DFT results

crystal & system & theory & remark & result \\
\hline
monolayer MoTe2 on Rh(100) & - & r2SCAN+rVV10 with HSE06 band edges & this method failed a lab check: a barrier's change between two contacts, against spectra & n-SBH 0.804 eV; p-SBH 0.572 eV \\
monolayer MoSi2N4 on Zn(10-10) & - & r2SCAN+rVV10 with HSE06 band edges & this method failed a lab check: a barrier's change between two contacts, against spectra & n-SBH 0.605 eV; p-SBH 1.772 eV \\
ScAlN2(110) [Pmc21] [wurtzite (10-10)] contacted by ScRh3(110) [Pm-3m] & - & r2SCAN+rVV10 with HSE06 band edges & this method failed a lab check: a barrier's change between two metals on one substrate & n-SBH 2.21 eV; p-SBH 2.00 eV \\
TaNi2Ga on 4H-SiC(000-1) & - & r2SCAN with HSE06 band edges & this method failed its lab check & n-SBH 1.24 eV; p-SBH 1.90 eV \\
Cl as an interstitial at the interface of ZrSi2(010) on Si(001) & 1.69×10¹⁴ per cm² & DFT (r2SCAN) & another sort of site lies lower; a lone dopant may differ; an idealized interface; this method failed its lab check & electron Schottky barrier height 0.35 eV; Schottky barrier height to p-type material, φBp 0.43 eV \\
Mg3Nb6O11(01-12) [P-3m1] contacted by Mo3B2(100) [P4/mbm] & - & r2SCAN+rVV10 with HSE06 band edges & this method failed a lab check: a barrier's change between two metals on one substrate & n-SBH 0.67 eV; p-SBH 0.51 eV \\
NbCo2/GaSb(110) metal-semiconductor junction & - & r2SCAN with HSE06 band edges & this method failed its lab check & n-SBH 0.33 eV; p-SBH 0.20 eV \\
P in place of Ge at the interface of PtGe2(100) on Ge(001) & 1.55×10¹⁴ per cm² & hybrid DFT (HSE06) & the Fermi level reaches a band edge; a lone dopant may differ; an idealized interface; the same calculation in r2SCAN failed its lab check & electron Schottky barrier height 0.79 eV; Schottky barrier height to p-type material, φBp -0.04 eV \\